{"compound": "KAu₅", "space_group": "P6/mmm", "method": "DFT-PBEsol", "density of states at the Fermi energy [states/eV per atom]": 0.241}
{"compound": "TiWSi₄", "space_group": "F222", "method": "DFT (r2SCAN)", "density of states at the Fermi energy [states/eV per atom]": 0.270}
{"compound": "SnGe", "space_group": "I-4m2", "method": "DFT-PBE", "density of states at the Fermi energy [states/eV per atom]": 0.459, "Fermi velocity averaged over the Fermi surface [10⁵ m/s]": 12.12}
{"compound": "Fe₂CoPd", "space_group": "P4/mmm", "method": "DFT-PBEsol", "density of states at the Fermi energy [states/eV per atom]": 0.961, "spin polarization near the Fermi level [%]": -65.94, "maximum spin magnetic moment on a single atom [Bohr magnetons]": 2.742}
{"compound": "niobium(IV) sulfide", "system": "nanosheet", "method": "GFN1-xTB (tight binding)", "density of states at the Fermi energy [states/eV per atom]": 1.796}
{"compound": "TaIrAl₂", "space_group": "I4̄m2", "system": "-1.2% strain applied along the [110] axis", "method": "DFT-PBEsol", "density of states at the Fermi energy [states/eV per atom]": 0.562, "Fermi velocity averaged over the Fermi surface [10⁵ m/s]": 3.531, "strain energy per atom [meV atom⁻¹]": 1.861, "stress along the uniaxial loading direction (positive for tension) [GPa]": -3.245}
{"compound": "GeBiInSe₄", "space_group": "I4̄m2", "method": "DFT-PBEsol", "density of states at the Fermi energy [states/eV per atom]": 0.235}
{"compound": "CaF2-type nickel disilicide", "system": "(111) in-plane biaxial strain of +3%, no out-of-plane cell relaxation", "method": "DFT (r2SCAN)", "density of states at the Fermi energy [states/eV per atom]": 0.283, "Fermi velocity averaged over the Fermi surface [10⁵ m/s]": 6.851, "strain energy per atom [meV atom⁻¹]": 26.10, "direction-averaged in-plane stress σip (positive for tension) [GPa]": 9.745}
{"compound": "PbAlSiH", "space_group": "P3m1", "method": "vdW-DF-cx", "density of states at the Fermi energy [states/eV per atom]": 0.117}
{"compound": "W2AlN", "space_group": "P63/mmc", "system": "on the lattice of Ti2AlN", "method": "DFT (r2SCAN)", "density of states at the Fermi energy [states/eV per atom]": 0.782}
{"compound": "Li₂PdGa", "space_group": "F4̄3m", "method": "DFT-PBE", "density of states at the Fermi energy [states/eV per atom]": 0.371, "Fermi velocity averaged over the Fermi surface [10⁵ m/s]": 8.442}
{"compound": "anti-CdI2-type disilver oxide", "system": "+1% strain applied along the [112̄0] axis", "method": "DFT-PBEsol", "density of states at the Fermi energy [states/eV per atom]": 0.674, "Fermi velocity averaged over the Fermi surface [10⁵ m/s]": 3.670, "strain energy per atom [meV atom⁻¹]": 0.116, "stress along the uniaxial loading direction (positive for tension) [GPa]": 0.452}